First-principles data

r2SCAN+rVV10 run on Zr3Zn3O (space group Fd-3m) finished: density = 7.40 g/cm³, energy above competing phases = 12 meV/atom, cohesive energy = 4.79 eV/atom, states at Fermi level = 0.59 per eV per atom
r2SCAN+rVV10 run on K3TiSe3 (space group P2_1/c, no. 14) finished: density = 3.14 g/cm³, energy above competing phases = 3 meV/atom, cohesive energy = 3.67 eV/atom
DFT (r2SCAN) run on RbReO4 (space group I41/a) finished: density = 4.93 g/cm³, energy above competing phases = -182 meV/atom, cohesive energy = 5.27 eV/atom; vs lab value: density = 4.99 g/cm³ (H0_4)
r2SCAN+rVV10 run on K3In4Bi4 (space group I4/mmm, no. 139) finished: density = 5.82 g/cm³, energy above competing phases = 39 meV/atom, cohesive energy = 2.45 eV/atom, states at Fermi level = 0.26 per eV per atom
r2SCAN+D4 run on TiTaSe4 (space group P2/m) finished: density = 6.71 g/cm³, energy above competing phases = 4 meV/atom, states at Fermi level = 0.38 per eV per atom
DFT (r2SCAN) run on Cs3OsO4 (space group Pnma, no. 62) finished: density = 5.79 g/cm³, energy above competing phases = -8 meV/atom, cohesive energy = 4.19 eV/atom
DFT (r2SCAN) run on Hf3PN (space group Cmcm, no. 63) finished: density = 12.56 g/cm³, energy above competing phases = -33 meV/atom, cohesive energy = 6.92 eV/atom, states at Fermi level = 0.26 per eV per atom
r2SCAN+rVV10 run on Rb2SnAs2 (space group Ibam, no. 72) finished: density = 4.07 g/cm³, energy above competing phases = -7 meV/atom, cohesive energy = 2.80 eV/atom
DFT (r2SCAN) run on brownmillerite-type Sr2In2O5 finished: density = 5.73 g/cm³, energy above competing phases = 46 meV/atom, cohesive energy = 4.85 eV/atom
DFT (r2SCAN) run on Cu2BeSnTe4 (space group I-42m, no. 121) finished: density = 5.88 g/cm³, energy above competing phases = 23 meV/atom, cohesive energy = 3.22 eV/atom
DFT (r2SCAN) run on Nb2RuB2 (space group P4/mnc, no. 128) finished: density = 8.64 g/cm³, energy above competing phases = 33 meV/atom, cohesive energy = 7.00 eV/atom, states at Fermi level = 0.54 per eV per atom
DFT (r2SCAN) run on BaNi2Cu3 (space group P6/mmm, no. 191) finished: density = 7.91 g/cm³, energy above competing phases = 96 meV/atom, cohesive energy = 3.76 eV/atom, states at Fermi level = 0.36 per eV per atom
r2SCAN+rVV10 run on SrSn3Te4 (space group R-3m, no. 166), no spin finished: density = 5.97 g/cm³, cohesive energy = 3.49 eV/atom
r2SCAN+rVV10 run on parkerite-type Pd3Bi2Se2 finished: density = 9.74 g/cm³, energy above competing phases = 3 meV/atom, cohesive energy = 3.76 eV/atom, states at Fermi level = 0.28 per eV per atom
DFT (r2SCAN) run on AgZn2InPo4 (space group I-42m, no. 121) finished: density = 7.16 g/cm³, energy above competing phases = 18 meV/atom, cohesive energy = 2.36 eV/atom
DFT (r2SCAN) run on Sr2Ge3O8 (space group P63mc) finished: density = 5.07 g/cm³, energy above competing phases = 213 meV/atom, cohesive energy = 5.07 eV/atom
DFT (r2SCAN) run on ErCu4Ge2 (space group P4_2/mnm, no. 136) finished: density = 9.04 g/cm³, energy above competing phases = 27 meV/atom, states at Fermi level = 0.38 per eV per atom
DFT (r2SCAN) run on MgAl2SiN4 (space group I-42m, no. 121) finished: density = 3.22 g/cm³, energy above competing phases = 42 meV/atom, cohesive energy = 5.55 eV/atom
DFT (r2SCAN) run on Co5O8 (space group F-43m, no. 216) finished: density = 5.58 g/cm³, energy above competing phases = 59 meV/atom, cohesive energy = 4.78 eV/atom, states at Fermi level = 0.75 per eV per atom
DFT (r2SCAN) run on Th5Cu6 (space group Cmmm, no. 65) finished: density = 10.70 g/cm³, energy above competing phases = 16 meV/atom, cohesive energy = 4.96 eV/atom, states at Fermi level = 0.86 per eV per atom
DFT (r2SCAN) run on Ca3Ru4Ge4 (space group I-43m) finished: density = 6.27 g/cm³, energy above competing phases = 24 meV/atom, cohesive energy = 4.82 eV/atom, states at Fermi level = 0.34 per eV per atom
DFT (r2SCAN) run on Ba3Nb2O7 (space group I4/mmm) finished: density = 6.50 g/cm³, cohesive energy = 6.31 eV/atom, states at Fermi level = 0.23 per eV per atom
DFT (r2SCAN) run on Nd4Pd3Ga (space group Pmm2) finished: density = 8.09 g/cm³, energy above competing phases = 23 meV/atom, states at Fermi level = 0.64 per eV per atom
DFT (r2SCAN) run on BaRuGe (space group P4/nmm, no. 129) finished: density = 6.26 g/cm³, energy above competing phases = 5 meV/atom, cohesive energy = 4.58 eV/atom, states at Fermi level = 0.32 per eV per atom